When Ba3Mg9Zn2 (space group #71) is calculated with r²SCAN, the ħω_p (intraband, unscreened) is 3.14 eV, the lowest of the three principal unscreened plasma energies is 2.98 eV, the lowest volume plasmon energy Ep is 9.32 eV, the −ε1/ε2 at 633 nm is 0.87, the αs (opaque sample) is 31 % and the luminous transmittance T_lum for a 10 nm thin film is 33 %.

When MgNiVO(PO4)2 (space group #62) is calculated with r2SCAN+U, the atomic volume is 11.3 Å^3/atom.

We ran r2SCAN+rVV10 on TlHgCl3 (space group #62) and found that its effective mass of electrons along the crystallographic c axis is 0.57 mₑ, its effective mass of electrons along the crystallographic b axis is 0.90 mₑ and its me*[100] is 2.1 mₑ.

We ran r²SCAN on Ag2Au6Ga (space group #71) and found that its density of states at the Fermi energy including spin-orbit interaction is 0.25 per eV per atom.